Calculated properties

- UH₂O₄ (space group Cmce), biaxially strained by +3% in the (100) plane, cell otherwise fixed: PBEsol (remark: without LO-TO splitting) top optical phonon 3352 cm-1